{"compound": "TiP₃N₆", "space_group": "#58", "method": "r²SCAN+rVV10", "mean atomic volume [Å³ per atom]": 10.9}